{"compound": "Ba2Au3Ge5", "space_group": "Ibam", "method": "r2SCAN meta-GGA", "net magnetization [μB per atom]": 0.0}
{"compound": "intermetallic Au3Cd5", "space_group": "I4/mcm", "method": "r2SCAN+rVV10", "net magnetization [μB per atom]": 0.0}
{"compound": "olivine-type Li2ZnI4", "method": "r2SCAN+rVV10", "net magnetization [μB per atom]": 0.0}
{"compound": "ordered HfBr0.5Cl0.5", "space_group": "R3m", "method": "DFT (PBE)", "net magnetization [μB per atom]": 0.0}